Calculated properties

Crystal  Space group  Method  Remark  Calculated lowest direct bandgap [eV]
CuNbS3  #11  HSE06+D3(BJ)  doubtful  0.545